| compound | case | functional | remark | result |
|---|---|---|---|---|
| amorphous multicomponent oxide with In, Ga and Zn cations in a mole ratio of 3:1:2 | In atom (bonded to 6 O at 2.05 to 2.39 Å), defect-free, melt-quenched sample 3 | r2SCAN with semicore states | such values missed their lab check, which had only other elements; a learned potential made the glass | ¹¹⁵In C_Q -298 MHz |
| glassy InGaZnO4 | In atom (bonded to 6 O; 2.62 Å from the defect) at interstitial H (charge +1; as a hydroxyl; nearest metals In at 2.4 Å, In at 2.6 Å, Ga at 2.9 Å, In at 3.0 Å and Ga at 3.1 Å) | LAK on r2SCAN geometries | such values missed their lab check, which had only other elements; a learned potential made the glass | ¹¹⁵In C_Q -207 MHz |
| amorphous multicomponent oxide with In, Ga and Zn cations in a mole ratio of 2:1:1 | In atom (neighbours O at 2.14, 2.17, 2.22, 2.26 and 2.31 Å; H at 1.97 Å; nearest metal Zn at 3.02 Å; 1.97 Å from the defect) at an O vacancy holding one H (charge +1; as H on metal; the missing O was bonded to 2 In, 1 Ga and 1 Zn; nearest metals In at 2.1 Å, Zn at 2.2 Å, In at 2.2 Å, Ga at 2.5 Å and Zn at 3.0 Å) | LAK on r2SCAN geometries | such values missed their lab check, which had only other elements; a learned potential made the glass | ¹¹⁵In C_Q 147 MHz; ηQ 0.89 |
| amorphous multicomponent oxide with In, Ga and Zn cations in a mole ratio of 10:1:1 | In atom (bonded to 5 O at 2.08 to 2.32 Å), defect-free, melt-quenched sample 1 | HSE06 on r2SCAN geometries | such values missed their lab check, which had only other elements; a learned potential made the glass | ¹¹⁵In C_Q -157 MHz |
| amorphous In-Ga-Zn oxide (In:Ga:Zn = 3:1:1) | In atom (bonded to 5 O; 2.59 Å from the defect) at interstitial H (charge +1; as a hydroxyl; nearest metals In at 2.6 Å, In at 2.6 Å, In at 2.8 Å, In at 2.9 Å and In at 3.1 Å) | LAK on r2SCAN geometries | such values missed their lab check, which had only other elements; a learned potential made the glass | ¹¹⁵In C_Q -178 MHz |
| amorphous oxide of In and Ga in the atomic ratio 1:1 | In atom (bonded to 5 O; 2.87 Å from the defect) at interstitial H (charge +1; as a hydroxyl; nearest metals Ga at 2.4 Å, In at 2.6 Å, In at 2.6 Å, In at 2.9 Å and In at 3.2 Å) | HSE06 on r2SCAN geometries | such values missed their lab check, which had only other elements; a learned potential made the glass | ¹¹⁵In C_Q -193 MHz |
| amorphous In-Ga-Zn oxide (In:Ga:Zn = 4:2:3) | In atom (bonded to 5 O; 3.70 Å from the defect) at interstitial H (charge +1; as a hydroxyl; nearest metals Zn at 2.3 Å, Zn at 2.6 Å, Zn at 2.7 Å, In at 2.8 Å and In at 2.8 Å) | LAK on r2SCAN geometries | such values missed their lab check, which had only other elements; a learned potential made the glass | ¹¹⁵In C_Q 126 MHz |